DFT results

Q: What does r2SCAN give for a freestanding 1.12 nm (100) film of TaC (tantalum(IV) carbide) (Fm-3m) (5-layer slab)?
A: The relaxed d_1,2 (top layer = 1) is 2.205 Å, the relaxed d_2,3 (top layer = 1) is 2.232 Å and the relaxed d_3,4 (top layer = 1) is 2.232 Å.

Task: estimate the r2SCAN result for a freestanding 0.71 nm (0001) film of WC (tungsten monocarbide) (P-6m2) (5-atomic-layer slab, W termination on both surfaces, ordered H overlayer adsorbed on the upper one at a coverage of 6.8 atoms/nm²).
Answer: relaxed d_1,2 (top layer = 1) 1.360 Å, relaxed d_2,3 (top layer = 1) 1.438 Å and relaxed d_3,4 (top layer = 1) 1.434 Å

Task: estimate the r2SCAN result for a free-standing 0.52 nm thick (010) film of PdSi (Pnma) (3 atomic layers).
Answer: relaxed d_1,2 (top layer = 1) 1.554 Å and relaxed d_2,3 (top layer = 1) 1.554 Å

Task: estimate the r2SCAN result for a freestanding 0.65 nm (0001) film of Os (osmium) (P6_3/mmc) (3 layers of atoms, upper face decorated with ordered fluorine adatoms at an areal density of 7.7 nm⁻²).
Answer: relaxed d_1,2 (top layer = 1) 2.071 Å and relaxed d_2,3 (top layer = 1) 2.086 Å